1. RePt2SSe5 in P3m1: DFT-LDA near-Fermi-level density of states (DOS, window half-width ≈ 0.2 eV) 0.467 states/eV per atom, spin polarisation in the vicinity of the Fermi level 43.74 %, largest atomic spin magnetic moment 0.912 Bohr magnetons